With HISS, we obtain for a vacant titanium site (Va_{Ti}) in anatase (TiO₂) (net spin 2 μB at charge 0 and 1 μB at charge -1, in a metastable form at charge 0) (remark: one charge is never the lowest (negative U); such values missed their lab check) a vertical transition energy for radiative electron capture, initial charge state 0 of 0.52 eV.
With DD-r2SCAN, we obtain for a vacant silicon site neighboring zirconium incorporated on the silicon sublattice (Va_{Si}–Zr_{Si}) in alpha-quartz SiO₂ (net spin 1 μB at charge -1 and 0 μB at charge -2) (remark: the same atoms are lower as another defect; it has rearranged away from the named sites; such values missed their lab check) a vertical transition energy for radiative electron capture, initial charge state -1 of 2.62 eV, a vertical photoionisation energy for electron release from charge state -2 of 6.26 eV, an Eem^vert (h⁺ capture, initial q = -2) of 4.32 eV and an E_abs for hole photoemission to the valence band from q = -1 (vertical) of 7.96 eV.
Calculations on nitrogen incorporated on the oxygen sublattice (N_{O}) in HfZrO₄ (Pc, No. 7) (on the O site with 2 Hf + 1 Zr neighbours at a mean 2.11 Å, net spin 1 μB at charge +2 and 0 μB at charge +1, in a metastable form at charge +1) with r2SCAN (remark: the host also self-traps holes; such energies were too low in their lab check) yield an Eem^vert (h⁺ capture, initial q = +1) of 0.20 eV and an E_abs for hole photoemission to the valence band from q = +2 (vertical) of 2.52 eV.
With HISS, we obtain for Re on Sn's site in cassiterite (SnO2) (net spin 0 μB at charge +3 and 1 μB at charge +2) (remark: such values missed their lab check) a vertical transition energy for radiative electron capture, initial charge state +3 of 2.24 eV and an E_abs for hole photoemission to the valence band from q = +3 (vertical) of 1.81 eV.
Calculations on tin incorporated on the hafnium sublattice neighboring carbon incorporated on the oxygen sublattice (Sn_{Hf}–C_{O}) in monoclinic HfO₂ (on the O site with 3 Hf neighbours at a mean 2.08 Å, net spin 0 μB at charge +2 and 1 μB at charge +1, in a metastable form at charge +2) with HSE06 (remark: a lower electronic state was found; one charge is never the lowest (negative U); the host also self-traps holes; such energies were too low in their lab check) yield an Eem^vert (h⁺ capture, initial q = +1) of 1.04 eV and an E_abs for hole photoemission to the valence band from q = +2 (vertical) of 3.66 eV.
With r2SCAN, we obtain for Mg on Si's site in 3C-SiC (F-43m) (net spin 3 μB at charge +1 and 2 μB at charge 0) (remark: such energies were too low in their lab check) a vertical transition energy for radiative electron capture, initial charge state +1 of 1.34 eV and an E_abs for hole photoemission to the valence band from q = +1 (vertical) of 0.38 eV.
With HSE06, we obtain for phosphorus incorporated on the silicon sublattice neighboring phosphorus incorporated on the silicon sublattice (P_{Si}–P_{Si}) in β-Si₃N₄ (net spin 0 μB at charge +2 and 1 μB at charge +1) (remark: one charge is never the lowest (negative U); the pair isn't bound at some charges; such energies were too low in their lab check) a vertical transition energy for radiative electron capture, initial charge state +2 of 1.14 eV, a vertical photoionisation energy for electron release from charge state +1 of 4.31 eV, an Eem^vert (h⁺ capture, initial q = +1) of 1.45 eV and an E_abs for hole photoemission to the valence band from q = +2 (vertical) of 4.62 eV.
Calculations on the iron interstitial (Feᵢ) in alpha-Al₂O₃ (R3̄c, No. 167) (net spin 2 μB at charge +2 and 3 μB at charge +1, in a metastable form at charge +2) with r2SCAN (remark: a lower electronic state was found; such energies were too low in their lab check) yield a vertical transition energy for radiative electron capture, initial charge state +2 of 2.43 eV, a vertical photoionisation energy for electron release from charge state +1 of 5.24 eV, an Eem^vert (h⁺ capture, initial q = +1) of 1.91 eV and an E_abs for hole photoemission to the valence band from q = +2 (vertical) of 4.73 eV.